DFT results

DFT-r2SCAN gives β-Ga₂O₃ (space group C2/m) doped with 3.2×10²¹ cm⁻³ Zr (8.33% substitution on the Ga sublattice) (periodic neutral impurity centers, 6 O in the first coordination shell, pristine r2SCAN lattice vectors, non-SOC calculation) (remark: not checked against measurements; the Fermi level is uncertain) a penetration of the Fermi level into the conduction band of 1.681 eV.
HSE06 on r²SCAN geometries predicts that F-43m 3C-SiC with Bi impurities filling 3.12% of the Si sites (N_Bi = 1.5×10²¹ cm⁻³) (periodic charge-neutral doping, pristine r2SCAN lattice constants, SOC not included) (remark: not checked against measurements) has a penetration of the Fermi level into the conduction band of 0.644 eV.
DFT-r2SCAN predicts that β-Ga₂O₃ (space group C2/m) doped with 1.6×10²¹ cm⁻³ W (4.17% substitution on the Ga sublattice) (neutral dopant in a periodic supercell, site coordinated by 6 O, undoped r2SCAN lattice parameters, Cs site symmetry, without SOC) (remark: not checked against measurements; dopant states pin the Fermi level, so the carrier count is an estimate) has a penetration of the Fermi level into the conduction band of 0.402 eV.
LAK on r²SCAN geometries predicts that InP (F-43m) with S on 3.7% of the P sites (7.3×10²⁰ cm⁻³) (periodic array of neutral dopants, at the undoped r2SCAN+rVV10 lattice, no spin-orbit coupling) (remark: not checked against measurements; the sampled k-points may miss some valleys) has an EF − EC (undoped host with the same number of electrons in jellium) of 0.838 eV.
DFT-r2SCAN predicts that InGaZnO₄ in the R3m structure with 11.1% Zr occupancy of the In positions (dopant density 1.4×10²¹ cm⁻³) (ordered uncharged dopants in a crystal with separate gallium and zinc layers, r2SCAN-optimized lattice of the undoped material, spin-orbit effects ignored) (remark: not checked against measurements) has an EF − EC (undoped host with the same number of electrons in jellium) of 1.344 eV.
TASK on r²SCAN geometries predicts that P42/mnm SnO₂ with [P_Sn] = 1.7×10²¹ cm⁻³ (6.25% of Sn sites) (periodic charge-neutral doping, pristine r2SCAN lattice constants, SOC not included) (remark: not checked against measurements; the Fermi level is uncertain) has a penetration of the Fermi level into the conduction band of 1.537 eV.
DFT-r2SCAN predicts that GaAs (F-43m) with Ge replacing 1.56% of the Ga atoms (3.4×10²⁰ cm⁻³) (periodic charge-neutral doping, pristine r2SCAN lattice constants, SOC not included) (remark: not checked against measurements; the sampled k-points may miss some valleys) has an EF − EC (undoped host with the same number of electrons in jellium) of 0.623 eV.
LAK on r²SCAN geometries gives 7.6×10²⁰ cm⁻³ P-doped SiC (polytype 3C, F-43m, C-site dopant fraction 1.56%) (periodic charge-neutral doping, pristine r2SCAN lattice constants, SOC not included) (remark: not checked against measurements) an electron Fermi energy (EF − Ec) from the unperturbed host band structure at the same carrier concentration of 0.410 eV and a density of states at the Fermi energy for a rigid-band model of the pristine host with equal electron density of 3e+21 per eV per cm³.
HSE06 on r²SCAN geometries predicts that Si₃Ge (space group P-4m2) with 4.17% of the Si atoms replaced by Bi (1.5×10²¹ cm⁻³) (ordered alloy, periodic array of neutral dopants, site beside 2 Si and 2 Ge, at the undoped r2SCAN lattice, site symmetry mm2, no spin-orbit coupling) (remark: not checked against measurements; another form is close in energy, and other methods may prefer it) has an electron Fermi energy (EF − Ec) from the unperturbed host band structure at the same carrier concentration of 0.540 eV and a density of states at the Fermi energy for a rigid-band model of the pristine host with equal electron density of 6.8e+21 per eV per cm³.
DFT-r2SCAN predicts that F-43m 3C-SiC with P impurities filling 3.12% of the Si sites (N_P = 1.5×10²¹ cm⁻³) (periodic charge-neutral doping, pristine r2SCAN lattice constants, SOC not included) (remark: not checked against measurements) has a penetration of the Fermi level into the conduction band of 0.626 eV.
TASK on r²SCAN geometries predicts that heavily lutetium-doped ZnO (P63mc, 2.78% of the zinc replaced, 1.2×10²¹ dopant atoms/cm³) (periodic charge-neutral doping, pristine r2SCAN lattice constants, SOC not included) (remark: not checked against measurements) has an EF − EC (undoped host with the same number of electrons in jellium) of 1.150 eV.
DFT-r2SCAN gives InGaZnO₄ in the R3m structure with 25% Ge occupancy of the Ga positions (dopant density 3.1×10²¹ cm⁻³) (ordered uncharged dopants in a crystal with separate gallium and zinc layers, r2SCAN-optimized lattice of the undoped material, spin-orbit effects ignored) (remark: not checked against measurements) an electron Fermi energy (EF − Ec) from the unperturbed host band structure at the same carrier concentration of 1.979 eV and a density of states at the Fermi energy for a rigid-band model of the pristine host with equal electron density of 3.4e+21 per eV per cm³.